First-principles data

transition-state theory on optB88-vdW//r2SCAN+rVV10 (no better than guessing on published processes) gives the initial uptake of HfCl4 after the inhibitor ethanol (100 Pa; a full layer wherever it stays) on adsorbate-free TiN(100) paired with non-crystalline SiO2 bearing 4.1 OH per square nanometre (10 Pa precursor partial pressure) (remark: r2SCAN+rVV10 missed its lab check on sticking probabilities; first steps on ideal surfaces, not a film's selectivity; one patch of a glass that a learned potential made; the slab has a lower form; this approach missed its lab check on selectivity; uptake on TiN(100) is rough) a log10 of the uptake rate on TiN(100) over that on SiO2 (150 °C) of -16.3 and a log10 of the uptake rate on TiN(100) over that on SiO2 (250 °C) of -14.0.